Compound, Space group, Case, Functional, MLIP highest zone-center phonon frequency without the non-analytical correction [cm^-1], "Lowest cell-doubling zone-boundary phonon frequency (MLIP, imaginary modes shown as negative) [cm^-1]", Maximum phonon frequency (machine-learning potential) [cm^-1], Average phonon frequency from a machine-learning interatomic potential [cm^-1], Edge ratio ν_high/ν_low of the lowest-lying vibrational band gap predicted by an ML potential (1 for a gapless spectrum), Zero-point vibrational energy (ZPVE) from a machine-learning interatomic potential [meV per atom]
PbLuInS4, "Pnma, #62", element: Pb, "a learned potential, harmonic, on a structure that the potential relaxed and DFT didn't", 359, 22, 359, 172, 1, 31.9